First-principles data

Ba2Cu2Cd2Te5 (barium copper cadmium telluride) (space group No. 12); SevenNet-0 (machine-learned potential); lowest zone-center optical phonon frequency (negative if imaginary) 34.49 cm-1
OsSbP (space group No. 31); HSE06 hybrid DFT; calculated band gap E_g 0.9 eV